DFT results

## interstitial O at the coincidence interface of Al3Sc(111) with Si-terminated 3C-SiC(111), most stable interstitial site, one solute atom per 1.16 nm², matched at 4:13 surface cells, rotated by 13.9°, SiC strained by 4.1% and 4.1%
r2SCAN meta-GGA results
remark: not checked against measurements; an idealized interface, with no sites tried inside the SiC
segregation energy relative to an interstitial site in bulk Al$_3$Sc (negative = favourable): -1.54 eV

## interstitial O at the Σ5 (310)[001] STGB in L1_2-ordered Al$_3$Sc, interstitial site of lowest energy, 1 impurity atom per 1.06 nm²
r2SCAN meta-GGA results
remark: not checked against measurements
segregation energy relative to an interstitial site in bulk Al$_3$Sc (negative = favourable): -0.92 eV

## N interstitial at the coincidence-lattice interface between Al$_3$Sc(111) and Ru(0001), lowest-energy interstitial site, 1 solute atom per 0.87 nm², 3:13 surface-cell match, 16.1° rotation, Ru strains of 2.7% and 2.7%
r2SCAN meta-GGA results
remark: not checked against measurements; an idealized interface, with no sites tried inside the Ru
segregation energy relative to an interstitial site in bulk Al$_3$Sc (negative = favourable): -0.69 eV

## interstitial N at the metastable form of the coincidence interface of Al3Sc(111) with N-terminated wurtzite AlN(000-1), most stable interstitial site, one solute atom per 1.16 nm², matched at 4:13 surface cells, rotated by 13.9°, AlN strained by 3.2% and 3.2%
r2SCAN meta-GGA results
remark: not checked against measurements; an idealized interface, with no sites tried inside the AlN; the clean interface may be only metastable
segregation energy relative to an interstitial site in bulk Al$_3$Sc (negative = favourable): -2.01 eV

## interstitial O at the coincidence interface of Al3Sc(111) with Ti(0001), one solute atom per 0.87 nm², matched at 1:4 surface cells, rotated by 0°, Ti strained by -1.6% and -1.6%
r2SCAN meta-GGA results
remark: not checked against measurements; an idealized interface, with no sites tried inside the Ti
segregation energy at the most stable site, relative to an interstitial site in bulk Al$_3$Sc (negative = favourable): -1.56 eV

## O interstitial at the coincidence-site-lattice interface between Al$_3$Sc(111) and Ta-terminated TaN(0001) with the WC structure, solute coverage 1 atom per 0.87 nm², 1:4 coincidence cell, 0° rotation, TaN strained -1.6% and -1.6%
DFT (PBEsol) results
remark: not checked against measurements; an idealized interface, with no sites tried inside the TaN
segregation energy at the most stable site, relative to an interstitial site in bulk Al$_3$Sc (negative = favourable): -0.17 eV

## interstitial B at the coincidence interface of Al3Sc(111) with two sheets of graphene, most stable interstitial site, one solute atom per 0.87 nm², matched at 3:16 surface cells, rotated by 30°, graphene strained by 1.8% and 1.8%
r2SCAN+rVV10 results
remark: not checked against measurements; an idealized interface, with no sites tried inside the graphene
segregation energy relative to an interstitial site in bulk Al$_3$Sc (negative = favourable): -0.98 eV

## interstitial O at the Al$_3$Sc(111)/Ti-terminated TiN(111) coincidence interface, solute coverage 1 atom per 0.87 nm², 1:4 coincidence cell, 0° rotation, TiN strained -3.4% and -3.4%
RPBE results
remark: not checked against measurements; an idealized interface, with no sites tried inside the TiN
segregation energy at the most stable site, relative to an interstitial site in bulk Al$_3$Sc (negative = favourable): -0.37 eV

## interstitial C at the Al$_3$Sc(111)/O-terminated α-quartz SiO$_2$(0001) interface, solute coverage 1 atom per 0.87 nm², 3:4 coincidence cell, 30° rotation, SiO$_2$ strained 1.7% and 1.7%
RPBE results
remark: not checked against measurements; an idealized interface, with no sites tried inside the SiO2; the partner has distorted; a lower structure may exist
segregation energy at the most stable site, relative to an interstitial site in bulk Al$_3$Sc (negative = favourable): -1.24 eV